Computed values

## monoclinic LaAgSnTe₃ [P2₁/m]
r2SCAN+rVV10 shifted to the HSE06 gap results
calculated optical absorption onset relative to Eg: 0.39 eV
photon energy hν at the 10 per micron onset of direct absorption: 1.94 eV
coefficient of direct absorption for 589 nm light: 17 per μm
theoretical maximum power conversion efficiency of a 0.5 μm thick solar cell from direct absorption: 22.5 %

## Ba3In2O5Se [P4/mmm]
r2SCAN shifted to the HSE06 gap results
calculated optical absorption onset relative to Eg: 0.87 eV
photon energy hν at the 10 per micron onset of direct absorption: 4.11 eV
coefficient of direct absorption for 589 nm light: 0.37 per μm
theoretical maximum power conversion efficiency of a 0.5 μm thick solar cell from direct absorption: 14.9 %

## CaLa4Cu6S10 [P-1]
r2SCAN shifted to the HSE06 gap results
calculated optical absorption onset relative to Eg: 0.27 eV
photon energy hν at the 10 per micron onset of direct absorption: 3.02 eV
coefficient of direct absorption for 589 nm light: 0.00 per μm
theoretical maximum power conversion efficiency of a 0.5 μm thick solar cell from direct absorption: 7.3 %

## rhombohedral HgGa₂Se₂ [R3̄m]
r2SCAN+rVV10 shifted to the HSE06 gap results
calculated optical absorption onset relative to Eg: 0.28 eV
photon energy hν at the 10 per micron onset of direct absorption: 2.66 eV
coefficient of direct absorption for 589 nm light: 1.1 per μm
theoretical maximum power conversion efficiency of a 0.5 μm thick solar cell from direct absorption: 19.6 %

## Ba2MgHfS5 [Cmc21]
r2SCAN+rVV10 shifted to the HSE06 gap results
calculated optical absorption onset relative to Eg: 0.54 eV
photon energy hν at the 10 per micron onset of direct absorption: 3.69 eV
coefficient of direct absorption for 589 nm light: 0.00 per μm
theoretical maximum power conversion efficiency of a 0.5 μm thick solar cell from direct absorption: 8.9 %

## monoclinic CoTa₂S₆ [C2/m]
r2SCAN+rVV10 shifted to the HSE06 gap results
calculated optical absorption onset relative to Eg: 0.32 eV
photon energy hν at the 10 per micron onset of direct absorption: 0.85 eV
coefficient of direct absorption for 589 nm light: 22 per μm
theoretical maximum power conversion efficiency of a 0.5 μm thick solar cell from direct absorption: 10.1 %

## monoclinic Rb₄Zr₆BCl₁₈ [C2/m]
r2SCAN+rVV10 shifted to the HSE06 gap results
calculated optical absorption onset relative to Eg: 1.19 eV
photon energy hν at the 10 per micron onset of direct absorption: 1.89 eV
coefficient of direct absorption for 589 nm light: 0.65 per μm
theoretical maximum power conversion efficiency of a 0.5 μm thick solar cell from direct absorption: 5.5 %

## monoclinic Ru₂Re(NH₃)₁₀Cl₁₀ [C2/m]
r2SCAN+rVV10 shifted to the HSE06 gap results
calculated optical absorption onset relative to Eg: 0.06 eV
photon energy hν at the 10 per micron onset of direct absorption: 3.82 eV
coefficient of direct absorption for 589 nm light: 0.00 per μm
theoretical maximum power conversion efficiency of a 0.5 μm thick solar cell from direct absorption: 5.8 %